* Al substituting for Ni at the Σ7 (321)[-111] symmetric tilt grain boundary in CsCl-type NiAl, substituting for Ni 2.1 Å from the boundary plane, one antisite atom per 0.92 nm²: r2SCAN meta-GGA (remark: not checked against measurements) energy change on moving the solute from a substitutional site in bulk NiAl to the segregation site -0.63 eV